{"formula": "CaHfTe3", "sg": "No. 62", "xc": "PET-MAD-S 1.6 (machine-learned potential)", "formation enthalpy [eV per atom]": -1.3}
{"formula": "LaAgPbSb", "sg": "No. 129", "case": "Au-for-Ag substitution, 1 in every 8 substituted", "xc": "DFT-PBE", "unit cell dimension a [Å]": 4.674, "lattice parameter c [Å]": 10.08, "average distance from the impurity site to the 12 nearest atoms [Å]": 3.244, "lattice volume change on a per-atom basis [%]": -0.134}